PdSi2 (C2/m) by HSE03 -> density of states within about 0.2 eV of the Fermi level 0.227 states/eV per atom
Ga₅N₂As₃ (R3m, No. 160), using the Ga₅N₂P₃ cell parameters by DFT-PBEsol -> density of states within about 0.2 eV of the Fermi level 0.064 states/eV per atom